[ωB97M-V//r²SCAN+rVV10] amorphous HfO2 with 6.7 OH per nm², reaction O-H* + HfCp(NMe2)3 → O-Hf(C5H5)(NMe2)2* + HNMe2 (HfCp(NMe2)3 = (cyclopentadienyl)tris(dimethylamido)hafnium) at a full inhibitor layer of 1-octanethiol (bound by OctSH + OH* → C8H17S* + H2O; 4.2 per nm²), less one molecule per cell,, 1.19 nm² cell (remark: not checked against measurements; a spectator ligand has slipped on or left its metal; a surface atom is drawn up, over an unknown barrier; one patch of a glass that a learned potential made): reaction energy (from the separated reactants to the adsorbed products) = 0.52 eV
[optB88-vdW//r²SCAN+rVV10] bare W(110), methoxo(methyl)bis(methylcyclopentadienyl)hafnium adsorbed on a full inhibitor layer of aniline (bound by aniline → C6H6N* + ½ H2; 2.7 per nm²), 1.48 nm² cell (remark: not checked against measurements): molecular adsorption energy (negative if bound) = -1.18 eV
[rev-vdW-DF2//r²SCAN+rVV10] Cu(111) (clean surface), reaction HfCp2Me2 → Hf(C5H5)2Me* + Me* (HfCp2Me2 = bis(cyclopentadienyl)dimethylhafnium), 0.88 nm² cell (remark: r2SCAN+rVV10 missed its lab check on barriers; an approximate top, which may be no true saddle; an unconfirmed saddle): activation barrier (from the adsorbed state) = 0.71 eV, transition-state energy (relative to the separated reactants) = 0.02 eV
[r²SCAN+rVV10] clean TiN (100) facet, reaction C4H3S* + H2 → thiophene + H* at a full inhibitor layer of thiophene (bound by thiophene → C4H3S* + ½ H2; 3.9 per nm²), 1.78 nm² cell: Bader charge of the reacting S atom at the transition state = 0.12 e, Bader charge of the reacting C atom at the transition state = -0.50 e
[rev-vdW-DF2//r²SCAN+rVV10] methylated amorphous SiO2 (a model of SiOCH), with 2.8 Si-CH3 and 1.4 OH per nm², carrying the product of O-H* + Mo(cht)(CO)3 → O-Mo(CO)3(cht·H)*, reaction Mo(CO)3(cht·H)* + H2 → MoH(CO)3(cht·H)* + H* (with that H on an atom that held the fragment), 1.45 nm² cell (remark: not checked against measurements; a product has no bond to the surface, and might desorb; one patch of a glass that a learned potential made; other bonds change too; the precursor's own reaction is doubtful; the slab may have a lower form): reaction energy (from the separated reactants to the adsorbed products) = 0.21 eV
[transition-state theory on rev-vdW-DF2//r²SCAN+rVV10] Ru(0001) (clean surface), reaction [C4H10O3Si]H* + Hf(NMe2)4 → [C4H10O3Si]Hf(NMe2)3* + HNMe2 (Hf(NMe2)4 = tetrakis(dimethylamido)hafnium) at a full inhibitor layer of butyltrihydroxysilane (bound by Si(nBu)(OH)3 → SiC4H11O3* + ½ H2; 5.1 per nm²), less one molecule per cell,, 1.57 nm² cell, gas at 10 Pa (remark: not checked against measurements; a product has no bond to the surface, and might desorb; the reference layer relaxed to a lower form; with estimated vibrations): log10 of the net rate per site in s⁻¹, ignoring competing reactions (150 °C) = -11.7, log10 of the net rate per site in s⁻¹, ignoring competing reactions (250 °C) = -10.7, log10 of the net rate per site in s⁻¹, ignoring competing reactions (350 °C) = -10.1